crystal	symmetry	case	theory	remark	result
IrRu<sub>3</sub>V<sub>4</sub>	#47	-	r2SCAN+SOC	-	Ir orbital moment for magnetization along the b axis -0.037 μ_B; m<sub>orb</sub>(Ir) for M ∥ c -0.033 μ_B
R-Nb<sub>2</sub>O<sub>5</sub>	-	Ti substitutional on Nb (TiNb)	r2SCAN with HSE06 band edges	further charges may be stable	photoluminescence linewidth at 300 K for recombination of a conduction-band electron with the defect in charge state 0 0.75 eV
Pt<sub>2</sub>MoV	#65	-	DFT-r2SCAN	-	Curie–Weiss θ 16 K
I-42d SiO2(101) on R-3c NaNO3(0001)	-	-	r2SCAN+rVV10	-	work of separation W<sub>sep</sub> 0.81 J m⁻²; interface dipole potential step ΔV -0.11 eV
rhombohedral Ge<sub>4</sub>As<sub>2</sub>Te<sub>7</sub>(0001) grown on cubic ZrO<sub>2</sub>(111)	-	-	r2SCAN+rVV10	-	interface dipole potential step ΔV -0.16 eV
CdPbO<sub>3</sub>	#62	hole transport	r2SCAN+SOC	The undoped crystal's own electrons and holes change the coefficient by 10 μV/K or more up to 10¹⁹ per cm³ at 300 K, up to 10²⁰ at 600 K and up to 10²¹ at 900 K, and the second set's often at heavier doping and lower temperature too. Those values, of which some even have their sign reversed, hang on the gap, and on giving electrons and holes the same relaxation time. r2SCAN usually makes a gap too narrow	highest power factor normalised by the relaxation time at 600 K 29 ×10¹⁰ W/(m K² s); highest power factor normalised by the relaxation time at 900 K 20 ×10¹⁰ W/(m K² s)
CdCs<sub>3</sub>H<sub>5</sub>	#140	conduction electrons	HSE06+SOC	-	S (900 K, doping 1e+18 cm⁻³) -706 μV/K; S (900 K, doping 1e+19 cm⁻³) -508 μV/K; S (900 K, doping 1e+20 cm⁻³) -312 μV/K; S (900 K, doping 1e+21 cm⁻³) -132 μV/K
In<sub>2</sub>Ra<sub>2</sub>O<sub>5</sub>	#46	In self-interstitial (In<sub>i</sub>), under the most favorable growth conditions for the defect	r2SCAN with HSE06 band edges	further charges may be stable	formation energy with the Fermi level at midgap 0.29 eV
LaO<sub>3</sub>	#63	-	DFT-HSE06	-	calculated E<sub>gap</sub> 1.90 eV
MnZnBi<sub>2</sub>O<sub>6</sub>	#146	-	r2SCAN+U	-	O c-axis RMS displacement at 298 K 0.086 Å; √⟨u_⊥c²⟩ of O at 298 K 0.089 Å
BaNiO3(10-10) covered by trigonal GeO2(10-10)	-	-	r2SCAN+rVV10 with HSE06 band edges	-	valence band offset E<sub>v</sub>(GeO<sub>2</sub>) − E<sub>v</sub>(BaNiO<sub>3</sub>) -0.59 eV; conduction band offset E<sub>c</sub>(GeO<sub>2</sub>) − E<sub>c</sub>(BaNiO<sub>3</sub>) 1.68 eV
ZnIrHf<sub>2</sub>	#123	-	DFT-r2SCAN	-	absolute value of the nuclear quadrupole coupling constant of iridium 321 MHz; frequency of the uppermost Ir NQR line 161 MHz
AgNbP<sub>2</sub>O<sub>8</sub>	#12	W substitutional on Nb (WNb)	r2SCAN with HSE06 band edges	-	zero-phonon line for hole capture in charge state 0 1.90 eV; structural relaxation energy after a defect of charge 0 captures a hole 0.80 eV; photoluminescence peak energy for radiative recombination of a valence-band hole with the defect in charge state 0 1.10 eV
HgCeLaO<sub>2</sub>	#107	-	DFT-r2SCAN	-	absolute value of the nuclear quadrupole coupling constant of mercury 381 MHz; frequency of the uppermost Hg NQR line 190 MHz; EFG V<sub>zz</sub> (O) 0.58 ×10²¹ V/m²; absolute value of the nuclear quadrupole coupling constant of oxygen 0.360 MHz; frequency of the uppermost O NQR line 0.101 MHz
Ti<sub>3</sub>La<sub>4</sub>O<sub>12</sub>	#148	-	DFT-r2SCAN	-	α<sub>V</sub>/3 at 300 K 10.5 ×10⁻⁶ K⁻¹; full-QHA average linear expansion coefficient α at 300 K 11.3 ×10⁻⁶ K⁻¹; Gruneisen constant at 300 K 1.87; thermal pressure coefficient at 300 K 5.0 MPa/K; relative volume increase due to zero-point motion 0.68 % of volume
tetragonal ZnGeP<sub>2</sub>(101) covered by tetragonal CuAlSe<sub>2</sub>(101), coincidence cell 2	-	-	r2SCAN+rVV10	this method missed its lab check	valence band offset E<sub>v</sub>(CuAlSe<sub>2</sub>) − E<sub>v</sub>(ZnGeP<sub>2</sub>) -0.10 eV; conduction band offset E<sub>c</sub>(CuAlSe<sub>2</sub>) − E<sub>c</sub>(ZnGeP<sub>2</sub>) 0.02 eV
rubidium-intercalated graphite (RbC<sub>8</sub>)	-	-	r2SCAN+SOC	The undoped crystal's own electrons and holes change the coefficient by 10 μV/K or more up to 10²¹ per cm³ at 300 K, up to 10²¹ at 600 K and up to 10²¹ at 900 K, and the second set's often at heavier doping and lower temperature too. Those values, of which some even have their sign reversed, hang on the overlap, and on giving electrons and holes the same relaxation time. r2SCAN can close a real gap. HSE06 gives these bands no gap	intrinsic S at T = 300 K (DOS scattering model) 2 μV/K; intrinsic S at T = 600 K (DOS scattering model) -5 μV/K; intrinsic S at T = 900 K (DOS scattering model) -9 μV/K
RuCo<sub>2</sub>La	#166	-	r2SCAN+SOC	-	m<sub>L</sub>(Ru) with spins along the a direction 0.030 μ_B
alpha-quartz GeO2	P3121	Y on Ge's site next to Y on Ge's site	DFT-HSE06	Y_Ge can rearrange into a lower defect	association energy (Y<sub>Ge</sub><sup>0</sup> + Y<sub>Ge</sub><sup>0</sup> → (Y<sub>Ge</sub>-Y<sub>Ge</sub>)<sup>0</sup>, energy cost of separating the pair) 2.70 eV
Sc2IrGe3	Cm	-	DFT-r2SCAN	-	EFG V<sub>zz</sub> (Ir) -8.96 ×10²¹ V/m²; EFG asymmetry (Ir) 0.16; absolute value of the nuclear quadrupole coupling constant of iridium 177 MHz; frequency of the uppermost Ir NQR line 88.8 MHz
Zn<sub>8</sub>Fe	#139	-	r2SCAN+SOC	-	orbital moment μ<sub>L</sub> of Fe with magnetisation parallel to [110] 0.059 μ_B; orbital moment μ<sub>L</sub> of Fe with magnetisation parallel to [1 −1 0] 0.058 μ_B
TaN on F-terminated diamond(111)	-	-	DFT-r2SCAN	-	energy per unit interface area -4.67 J m⁻²
Ir<sub>3</sub>Hf<sub>2</sub>Si	#166	193Ir Mössbauer parameters	DFT-r2SCAN	-	Ir quadrupole splitting -2.43 mm/s; EFG V<sub>zz</sub> (Ir) -15.1 ×10²¹ V/m²; EFG asymmetry (Ir) 0.52
scheelite-type ZnSrF<sub>4</sub>	-	F self-interstitial (F<sub>i</sub>), under the most favorable growth conditions for the defect	r2SCAN with HSE06 band edges	further charges may be stable	formation energy with the Fermi level at midgap -0.57 eV